{"formula": "tetragonal La₄RhPd", "sg": "P4/mcc", "case": "neutral palladium vacancy defect (VPd), 24-atom cell, from the pure elements", "xc": "r2SCAN", "energy of formation [eV]": 1.86}
{"formula": "trigonal ZrHf₂Se₆", "sg": "P3̄1m", "xc": "r2SCAN+D3(BJ)", "enthalpy of formation [eV/atom]": -1.57}
{"formula": "rhombohedral KNa₂Au₃P₂", "sg": "R3̄m", "xc": "PET-OMAD-S+D3(BJ) (machine-learned potential)", "G_VRH [GPa]": 17.58, "modulus of elasticity (Hill average) [GPa]": 46.47, "elastic stiffness c11 [GPa]": 66.32, "elastic stiffness c12 [GPa]": 33.24, "elastic stiffness c13 [GPa]": 27.66, "elastic stiffness c33 [GPa]": 81.70}
{"formula": "tetragonal CsK₂AsO₄(100)", "sg": "I4̄2m", "case": "12.7 Å film", "xc": "HSE03", "calculated E_gap [eV]": 4.20}
{"formula": "alpha-USi₂(100)", "case": "3.8 Å film", "xc": "optB86b-vdW", "remark": "doubtful: it includes the strain energy of another functional's geometry", "specific surface energy [J m-2]": 2.06}
{"formula": "orthorhombic W₃GeSi₅", "sg": "Fmm2", "xc": "AM05", "mean density of states in a window of roughly ±0.4 eV centred on E_F [states/eV per atom]": 0.144}
{"formula": "MnPtCuAl", "case": "(110) film, about 11 Å thick, with Ga for the outermost Al", "xc": "HSE06", "calculated E_gap [eV]": 0.00}
{"formula": "CoNiCu", "sg": "P4mm", "case": "(110) surface, 6.9 Å film", "xc": "optB88-vdW", "net magnetic moment μ [Bohr magnetons per atom]": 0.78}
{"formula": "CoNi2Zn", "sg": "I4/mmm", "case": "neutral Co vacancy, 32-atom cell", "xc": "r2SCAN", "mean density of states in a window of roughly ±0.4 eV centred on E_F [states/eV per atom]": 0.735, "electron spin polarization in an energy window around E_F [%]": -60.24, "net spin magnetisation per cell [Bohr magnetons]": 19.85, "largest single-site spin moment (m_max) [Bohr magnetons]": 1.970}
{"formula": "monoclinic RbHgBr₃", "sg": "C2/m", "xc": "r2SCAN", "electron effective mass m* [mₑ]": 0.44}
{"formula": "Sc3RhNi2SiGe2", "sg": "Amm2", "xc": "PBEsol", "enthalpy of formation [eV/atom]": -0.94}
{"formula": "orthorhombic TiVO₄(100)", "sg": "Pmma", "case": "7.6 Å film", "xc": "r2SCAN+D3(BJ)-ATM", "WF [eV]": 5.11}